Computed values

According to r2SCAN meta-GGA, an O-vacancy defect with NH added, near the a-SiO2/a-InGaZnO4 heterointerface (distance from interface 1 into the amorphous InGaZnO4: 2.2 Å) (remark: one site in one model; one charge is only metastable; the glass itself may hold the carrier; the same calculation in HSE06 missed its lab check) has a defect level (+1/0) above E_V of a-InGaZnO4 of -0.02 eV.